DFT results

Calculations on the tungsten molybdenum nitride W3MoN4 (P-6m2) with AM05 yield a calculated energy gap of 0.0 eV.
Calculations on LiAgZnGeTe4 (I-4) with SCAN yield a calculated energy gap of 0.3 eV.